compound & theory & conduction-band offset (second layer minus the first layer) [eV] & valence-band offset (first layer minus the second layer) [eV] & calculated band gap E$_g$ of the first layer [eV] & calculated band gap E$_g$ of the second layer [eV] \\
\hline
Zn$_x$Cd$_{1-x}$Se (x = 0.375)–Zn$_x$Cd$_{1-x}$Te (x = 0.5625) heterointerface on a (001) GaSb substrate & HSE06 with spin–orbit coupling & 0.866 & -0.771 & 1.49 & 1.58 \\
In$_{0.5625}$Al$_{0.4375}$As$_{0.3125}$P$_{0.6875}$–In$_x$Al$_{1-x}$As (x = 0.75) heterointerface on a (001) InP substrate & HSE06 with spin–orbit coupling & -0.549 & -0.373 & 1.80 & 0.878 \\